Computed values

Calculations on RuNi4Al5 (101) (#83) (film thickness 10.7 Å) with LDA yield a DOS within ~0.2 eV of EF of 0.517 states/eV per atom.
With HSEsol, we obtain for Pd3AsSe (001) (#12) (film thickness 12.8 Å) a DOS within ~0.2 eV of EF of 0.399 states/eV per atom.
With r2SCAN+SOC, we obtain for Mo2BC (#63) a DOS within ~0.2 eV of EF of 0.367 states/eV per atom.
Calculations on the (010) surface of Y3Sc7 (C2/m) (7.0 Å film) with r2SCAN yield a DOS within ~0.2 eV of EF of 2.186 states/eV per atom.
Calculations on Al5Si (#189) with OFR2 yield a DOS within ~0.2 eV of EF of 0.448 states/eV per atom.
With HSE06, we obtain for Nb5Cr4Al (101) (#123) (film thickness 12.2 Å) a DOS within ~0.2 eV of EF of 0.514 states/eV per atom, a spin polarization near the Fermi level of -34.69 % and a largest single-site spin moment (m_max) of 3.889 μB.
Calculations on the (100) surface of ScCo4Sn2Ge4 (I-42m) (9.7 Å film) with r2SCAN+rVV10 yield a DOS within ~0.2 eV of EF of 0.551 states/eV per atom.
Calculations on trigonal BaSi2 (11-20) (#164) (film thickness 10.1 Å) with PBEsol yield a DOS within ~0.2 eV of EF of 0.327 states/eV per atom.
Calculations on a (010) film of La2YRhPd2Sn3 (about 13 Å thick ({10-10} on the underlying hexagonal axes), with Lu for the outermost La) with r2SCAN yield a DOS within ~0.2 eV of EF of 0.527 states/eV per atom.
Calculations on RhAl8 (100) (#139) (film thickness 8.4 Å) with WC yield a DOS within ~0.2 eV of EF of 0.396 states/eV per atom.
Calculations on ScW (#129) with SG4 yield a DOS within ~0.2 eV of EF of 0.842 states/eV per atom and an average Fermi velocity of 3.144 10⁵ m/s.
Calculations on HfZr4C5 (110) (#139) (film thickness 4.7 Å) with HSE06 yield a DOS within ~0.2 eV of EF of 0.050 states/eV per atom.
With PBEsol+D3(BJ)+SOC, we obtain for Sc2Pd2Ga (001) (#71) (film thickness 11.5 Å) a DOS within ~0.2 eV of EF of 0.685 states/eV per atom.
Calculations on La2PdAl6 (10-10) (#164) (film thickness 21.0 Å) with r2SCAN+SOC yield a DOS within ~0.2 eV of EF of 0.546 states/eV per atom.
Calculations on LaZn2As2 (#164) with PBEsol yield a DOS within ~0.2 eV of EF of 0.374 states/eV per atom, a GH of 30.87 GPa, a Young's modulus E in the Hill approximation of 81.63 GPa, an elastic stiffness constant C11 of 118.3 GPa, an elastic stiffness constant C12 of 44.09 GPa and an elastic stiffness constant C13 of 62.18 GPa.
Calculations on Nb2MoNi (110) (#123) (film thickness 9.1 Å) with PBEsol (remark: doubtful) yield a DOS within ~0.2 eV of EF of 0.923 states/eV per atom.
With r2SCAN, we obtain for a (100) film of BaAg2GaGe (about 9 Å thick (on the ordered crystal's own axes)) a DOS within ~0.2 eV of EF of 0.584 states/eV per atom.
With r2SCAN, we obtain for HfWN (#156) a DOS within ~0.2 eV of EF of 0.300 states/eV per atom and an average Fermi velocity of 6.497 10⁵ m/s.
With PBEsol, we obtain for Cu2Al (#164) a DOS within ~0.2 eV of EF of 0.223 states/eV per atom.
Calculations on Ta2BSe2 (R-3m) with rVV10 yield a DOS within ~0.2 eV of EF of 0.357 states/eV per atom.
Calculations on CaLa2Zn (Immm) with vdW-DF-cx yield a DOS within ~0.2 eV of EF of 1.047 states/eV per atom and an average Fermi velocity of 3.011 10⁵ m/s.
With PBEsol, we obtain for V3Mo2Ru (101) (#123) (film thickness 11.4 Å) a DOS within ~0.2 eV of EF of 0.813 states/eV per atom.
Calculations on the (110) surface of YbPtSb (F-43m) (6.9 Å film) with SOGGA yield a DOS within ~0.2 eV of EF of 0.692 states/eV per atom.
With PBEsol, we obtain for LaYNi2Ge4 (110) (#38) (film thickness 4.4 Å) a DOS within ~0.2 eV of EF of 0.635 states/eV per atom.
Calculations on CaLaZn (100) (#107) (film thickness 9.0 Å) with r2SCAN+SOC yield a DOS within ~0.2 eV of EF of 1.117 states/eV per atom.
With HSE06, we obtain for the (100) surface of YPt5Al2 (I4/mmm) (8.1 Å film) a DOS within ~0.2 eV of EF of 0.341 states/eV per atom.
With HSE06, we obtain for Ti2WNi (110) (#123) (film thickness 6.6 Å) a DOS within ~0.2 eV of EF of 0.867 states/eV per atom.
Calculations on La3Ag2Zn (101) (#123) (film thickness 10.6 Å) with PBEsol (remark: doubtful) yield a DOS within ~0.2 eV of EF of 1.137 states/eV per atom.
Calculations on Ca5ZnPb3 (11-20) (#193) (film thickness 9.4 Å) with PBEsol yield a DOS within ~0.2 eV of EF of 0.753 states/eV per atom.
With v2-sregTM, we obtain for Sr2Ir2Si (C2/c) a DOS within ~0.2 eV of EF of 0.358 states/eV per atom.
Calculations on an isolated sheet of HfTiTe4 (#10) (layer number N = 1) with TASK (remark: doubtful) yield a DOS within ~0.2 eV of EF of 0.250 states/eV per atom.
Calculations on Rh4Ni5 (100) (#139) (film thickness 7.7 Å) with PBEsol yield a DOS within ~0.2 eV of EF of 1.808 states/eV per atom, a spin polarization near the Fermi level of -27.04 % and a largest single-site spin moment (m_max) of 0.814 μB.